First-principles data

r2SCAN+rVV10 predicts that AcTiO3 (Pm-3m) has a bulk modulus B of 190 GPa.